First-principles data

| compound | space group | case | functional | remark | energy of substitution [eV] |
|---|---|---|---|---|---|
| Hg5Zn3Te8 | P1 | Al substituting for Zn (site 2 of 3), 1 in 6 | HSE06 | doubtful: it includes the strain energy of another functional's geometry | 0.9 |
| Ba5Ga2In | Fmmm, no. 69 | Sn_Ga, 1/8 substitution | r2SCAN | - | -1.0 |
| Mg3Y3Rh2Zn | P31m | Lu substituting for Y, 1 in 9 | PET-OMat-S (machine-learned potential) | - | 0.0 |
| Si7Sn | I-42m, no. 121 | Sb_Sn, 1/4 substitution | PBEsol | - | 0.4 |
| AuBr4Cl2CuRb2 | I4/mmm, no. 139 | S_Br, 1/12 substitution | PBEsol | - | 1.9 |
| nickel orthovanadate | Cmce, no. 64 | Ru_V, 1/4 substitution | r2SCAN+rVV10 | - | 6.6 |
| Se2Te | - | S_Se in a sheet, 1/24 substitution | PBEsol | - | 0.0 |
| AsCaCu | P31m, no. 157 | Co_Cu, 1/9 substitution | HSE06 | doubtful: it includes the strain energy of another functional's geometry | -0.1 |
| sodium hexafluoroscandate | P2_1/c, no. 14 | H_F (site 1 of 3), 1/24 substitution | HSE06 | - | 5.2 |
| CaO2Zn | Pnma, no. 62 | Lu_Ca, 1/8 substitution | PBEsol | - | 0.0 |
| AlAsGa6P6 | R3m, no. 160 | Si_Ga (site 3 of 6), 1/18 substitution | SevenNet-0 (machine-learned potential) | - | 0.6 |
| La2W2O9 | P-1 | Eu substituting for La (site 1 of 2), 1 in 4 | SCAN+rVV10 | doubtful: it includes the strain energy of another functional's geometry | 2.4 |